Calculated properties

* orthorhombic Ag1 Np1 Rb1 Se3 [Cmcm, No. 63]: r2SCAN+rVV10 nearest neighbours (Ag–Se) 2.58 Å, nearest neighbours (Np–Se) 2.86 Å, nearest neighbours (Rb–Se) 3.42 Å
* orthorhombic Ba1 In1 Ni2 [Pmma, No. 51]: r2SCAN colour CIELAB (L*) 78, colour CIELAB (a*) 0.00, colour CIELAB (b*) 1, colour CIELAB (C*) 1